Q: What does RPBE at r2SCAN's lattice give for the S_O-Vac_O associate in B4 ZnO (charge state 0, Cs symmetry)?
A: The mean distance from S to 4 Zn neighbours (for the defect's S) is 2.250 Å.